[rev-vdW-DF2] Zr(CH3CH(CH2)CH3)CpCl2 adsorbed on Al-terminated D023-ZrAl3(110) (remark: this method missed its lab check): formation energy (reference phases: Zr(s), CH4(g), HCl(g), H2(g)) = 2.89 eV
[PBEsol on HSE06 geometries] zinc-blende indium phosphide (space group F-43m), nearest-neighbor Va_P–S_P pair, charge +1, spin 1/2, about C1 symmetry, nucleus: S with 3 In at 2.58 to 2.61 Å, part of the defect, 6.27 Å from the atom with the most spin (remark: this charge is never the stable one; the isotropic part lacks core polarization): isotropic ³³S hyperfine constant = 27.1 MHz, dipolar part T of the ³³S hyperfine tensor (A∥ = A_iso + 2T) = 1.01 MHz
[HSE] tetragonal hafnium silicate (space group I4_1/amd), nearest-neighbor Si_Hf–Si_Hf pair, in its lowest form at each charge (remark: not checked against measurements): relaxation volume for q = -2, EF at the VBM = 11.9 Å³, defect relaxation volume in charge state -2 at EF = E_CBM = 4.0 Å³, slope of defect formation energy vs. (001) biaxial tensile strain, charge state -2, Fermi level at VBM = -152 meV/%, minimum ∂E_form/∂ε over orientations, uniaxial tension along [100] with lateral relaxation, charge state -2, Fermi level at Ev = -76 meV/%, maximum strain derivative of the defect formation energy over orientations, uniaxial tension along [100], charge state -2, Fermi level at the VBM = -68 meV/%
[HSE] θ-alumina, nearest-neighbor H_i–Va_Al pair, charge +1, spin 3/2, on the Al site with 4 O at a mean 1.77 Å, about Cs symmetry, nucleus: O with 2 Al at 1.91 Å, with the most spin: isotropic ¹⁷O hyperfine constant A_iso = -15.5 MHz, anisotropic ¹⁷O hyperfine coupling constant b (A∥ = a + 2b) = -44.4 MHz, ¹⁷O quadrupolar coupling constant CQ = -15.6 MHz, η_EFG = 0.21, Voronoi spin population of the atom = 0.917 electrons, spin-up minus spin-down s occupation in the atom's PAW sphere = 0.013 electrons
[DD-PBE0 on HSE06 geometries] diamond (carbon), nearest-neighbor S_C–Ge_C pair, charge -1, spin 1/2, about Cs symmetry, nucleus: C with 4 C at 1.51 to 1.59 Å, 4.17 Å from the atom with the most spin, mean of 2 alike: A_iso(¹³C) = 23.3 MHz, ¹³C anisotropic hyperfine parameter b (A∥ = a + 2b) = -0.38 MHz, Voronoi spin population of the atom = 0.014 electrons
[TASK on r²SCAN geometries] Zn-site-doped ZnO (P63mc, [Re]/([Re]+[Zn]) = 2.78%, N_Re = 1.2×10²¹ cm⁻³), periodic array of neutral dopants, at the undoped r2SCAN lattice, site symmetry 1, no spin-orbit coupling (remark: not checked against measurements; another form is close in energy, and other methods may prefer it): calculated Ē_IB,maj − E_VBM of the lowest in-gap impurity band = 0.27 eV, calculated E_min(IB, majority spin) − E_VBM for the lowest in-gap impurity band = 0.25 eV, calculated maximum energy of the lowest majority-spin defect band in the gap above the valence band edge = 0.29 eV, occupancy of the lowest majority-spin impurity band in the band gap = 100 %, share on Re of the lowest majority-spin impurity band in the gap = 60 %, weight on atoms neighboring Re of the lowest majority-spin impurity band in the band gap = 19 %
[HSE] α-quartz GeO2 (space group P3121), Y on Ge's site, charge +2, spin 3/2, about C1 symmetry, nucleus: O with 1 Ge at 1.83 Å and 1 Y at 2.27 Å, 2.92 Å from the atom with the most spin (remark: a lower, rearranged state exists; a state with opposed spins is lower; the ground state is unsure): Np↑ − Np↓ in the atom's PAW sphere = 0.700 electrons
[HSE06 on r²SCAN geometries] amorphous GaZnO_x (Ga/Zn = 5/1), Ga atom (bonded to 4 O; 3.92 Å from the defect) at an O vacancy with one H 3.9 Å away (charge +1; as H on metal; the missing O was bonded to 3 Ga; the metals nearest to the vacant site are Ga at 1.8 Å, Ga at 2.1 Å, Ga at 2.4 Å, Ga at 2.9 Å and Ga at 3.2 Å) (remark: such values missed their lab check; a learned potential made the glass): quadrupole interaction constant C_Q of the ⁷¹Ga nucleus = -20.5 MHz
[HSE] Ga vacancy near the interface of SiO2 on the polar faces of Al0.25Ga0.75N, 3.9 Å into the Al0.25Ga0.75N from interface 2, the N face, (000-1), of Al0.25Ga0.75N against SiO2, at a site bonded to 4 N (remark: one site in one model; the defect moves or rebonds away from this site): net spin polarization N↑ − N↓ in charge state +3 = 0.00 μ_B, d(N–N), shortest across the vacancy in the +3 charge state = 1.26 Å
[r²SCAN+rVV10//rev-vdW-DF2] cyclo[CH2CH2CH2CH2CH2CH2CHCH] on the Al/Cu-terminated η2-CuAl(001) surface (b < c < a setting) (remark: the same calculation in rev-vdW-DF2 missed its lab check on binding energies): harmonic-oscillator adsorption free energy at 10 Pa, 200 °C = 0.01 eV, harmonic-oscillator adsorption free energy at 10 Pa, 300 °C = 0.30 eV, harmonic-oscillator adsorption free energy at 10 Pa, 400 °C = 0.58 eV
[r²SCAN + Kubo-Greenwood on PBEsol geometries] orthorhombic dicobalt silicide (space group Pnma), randomly distributed Co_Si substitutional defects, 6.2 per 100 lattice sites, or 19% of the Si sites, begun with parallel moments, atoms at rest, averaged over directions, two spin channels in parallel (remark: may be somewhat high, as the method gives the perfect crystal a resistivity too; spin mixing could raise it; unreliable and perhaps mostly an artifact, as the method gives even the perfect crystal a sizable resistivity; the host has few or slow carriers, so it may be off severalfold; functionals differ widely on it; any ferromagnetism of this host is weak, and may not be real; this functional tends to overestimate metals' moments): residual resistivity ρ0 = 69.3 μΩ-cm, ρ_res/c (c = defect concentration) = 11 μΩ cm per % of sites
[r²SCAN-D4//ωB97X-D3(BJ)] gas-phase dissociation NbF5(PMe3) → NbF5 + PMe3 (remark: not checked against measurements): bond dissociation energy (BDE) at 0 K = 1.15 eV
[RPBE] Ni substituting for W at the coincidence interface of tetragonal WSi2(110) with Ti-terminated TiN(111), one solute atom per 0.71 nm², matched at 4:9 surface cells, rotated by 0.2°, TiN strained by 1.2% and 0.4% (remark: the same calculation in r2SCAN missed its lab check; an idealized interface, with no sites tried inside the TiN; the conductor would break within itself first): free-surface minus interface segregation energy per solute atom (Rice-Wang, negative = embrittling), with the solute on the WSi2 fracture surface = -0.59 eV
[RPBE] diffusion of the interstitial C along the (103)[010] symmetric tilt grain boundary in C11b WSi2 (remark: not checked against measurements): defect formation energy at the boundary minus that of the same defect in bulk WSi2 = -2.51 eV
[DD-PBE0 on HSE06 geometries] monoclinic gallium oxide, nearest-neighbor Ga_i–N_O pair, charge +1, spin 1/2, on the O site with 3 Ga at a mean 1.87 Å, about Cs symmetry, nucleus: Ga with 3 O at 1.85 to 1.95 Å, 1 N at 1.96 Å and 1 Ga at 2.52 Å, part of the defect and with the most spin (remark: this charge is never the stable one): CQ(⁶⁹Ga) = -30.9 MHz, Voronoi spin population of the atom = 0.257 electrons
[HSE] HZO (space group Pc), nearest-neighbor W_Hf–Sr_Hf pair, an ordered alloy, in its lowest form at each charge (remark: the supercell may bias an open shell's anisotropy; not checked against measurements): lowest principal value of the force dipole tensor at defect charge q = -1, Fermi level at the top of the valence band (positive when it dilates the crystal) = 8.9 eV, median eigenvalue of Pij for q = -1 and EF = Ev (positive = lattice expansion) = 13.7 eV, P1 in the -1 charge state for EF = Ev (elastic dipole principal values ordered P1 ≥ P2 ≥ P3, positive for dilatation of the crystal) = 18.3 eV
[r²SCAN+rVV10] (110) surface of CuCl, ligand transfer Cl* + Sn(acac)2 → acac* + SnCl(acac), which hands acac to a top Cu atom (originally bonded to 3 Cl), 1.60 nm² cell (remark: not checked against measurements; the product has a lower form; the whole slab distorted, so it may not be the real surface): reaction energy from the separated reactants to the separated products = 0.84 eV, ΔE_des of the gaseous product = 1.44 eV
[r²SCAN on HSE06 geometries] orthorhombic disilicon dinitride oxide (space group Cmc2_1), vanadium-on-Si substitution, charge -2, spin 3/2, about C1 symmetry, nucleus: Si with 1 O at 1.64 Å and 3 N at 1.65 to 1.75 Å, 3.1 Å from the atom with the most spin: Voronoi spin population of the atom = 0.010 electrons
[rev-vdW-DF2//r²SCAN+rVV10] initially unpassivated aluminum (100) surface with nitrogen adsorbed to an areal density of 18.9 atoms/nm², reaction N(g) → N(surface), 1.27 nm² cell (remark: r2SCAN+rVV10 missed its lab check; a rebuilt layer, which a real surface needn't reach): mean differential reaction energy over the range from zero to this coverage = -7.46 eV
[r²SCAN+rVV10//rev-vdW-DF2] MoO2I* → MoOI* + O* on the Mo/Si-terminated (110) surface of tetragonal MoSi2 (remark: the same calculation in rev-vdW-DF2 missed its lab check): activation barrier relative to the adsorbed reactant = 0.38 eV
[r²SCAN on HSE06 geometries] baddeleyite-type hafnium oxide, point defect Pd_Hf, charge -3, spin 1/2, about C1 symmetry, nucleus: O with 3 Hf at 2.05 to 2.17 Å and 1 Pd at 2.12 Å, 2.12 Å from the atom with the most spin (remark: in a test radical the isotropic part was over 25% off the all-electron value): isotropic ¹⁷O hyperfine constant A_iso = -35.7 MHz, anisotropic ¹⁷O hyperfine coupling constant b (A∥ = a + 2b) = -6.50 MHz
[r²SCAN+rVV10] β-ZrF4 (100) surface, reaction Zr(N2H4)2* + 4 F* → Zr vacancy + ZrF4(N2H4)2(g) at a top Zr atom (originally bonded to 6 F), 1.54 nm² cell (remark: not checked against measurements; a state may be metastable): desorption energy of the etching product = 4.37 eV
[rev-vdW-DF2] alpha-cristobalite SiO2 (101) surface carrying 4.9 × 10¹⁴ single silanols/cm², band of the antisymmetric C-H stretch of CH3 bonded to N (the lower in wavenumber of 2 such; 6 modes per cell) at the reacting site after the step O-H* + HfCp(NMe2)3 → O-Hf(NMe2)3* + CpH, 1.6 nm² cell (remark: such values missed their lab check in r2SCAN+rVV10; the product may have lower forms): harmonic freq. (intensity-weighted avg.) = 2894 cm⁻¹
[HISS] •Si≡Si3 defect near the SiO2/Si(001) interface, 0.7 Å into the Si from interface 2, total charge +1, reaction: Si-H → bare Si + H in a nearby bond (remark: one path at one site in one model; the same calculation in HSE06 missed its lab check): saddle-point energy vs. neutral passivated site plus a hole at EV of Si = 2.20 eV